Simulation summary

| Compound | Symmetry | System | Theory | Remark | Result |
|---|---|---|---|---|---|
| tetragonal BaMgTe2 | P4/mmm, #123 | - | LDA | - | calculated band-gap energy 0.00 eV |
| Hg6ZnS2Se5 | R3m | on the lattice of Cd6ZnS2Se5 | PBEsol | without LO-TO splitting | highest phonon wavenumber at q = 0 (without LO–TO splitting) 268 cm⁻¹ |
| VCdBr4 | C2/m | - | r²SCAN+rVV10 | - | net magnetization 0.50 μB per atom |
| orthorhombic Sr2ZnSbBi | Cmc21, #36 | - | PBEsol | - | formation energy per atom -0.77 eV/atom |
| SnHfSi2O8 | P2/m | - | HSE06 | - | calculated direct band gap 3.810 eV |
| orthorhombic GeSi3 | Pmma, #51 | uniaxially strained by -1% along [100] | SevenNet-l3i5 (machine-learned potential) | - | volume 21.1 Å^3/atom |
| orthorhombic ZrZnAlIn | Pmmm, #47 | - | r2SCAN | - | volume 18.3 Å^3/atom |
| orthorhombic Ir2In2B | Immm, #71 | at p = 4.5 GPa | HSE06 | - | calculated band-gap energy 0.00 eV |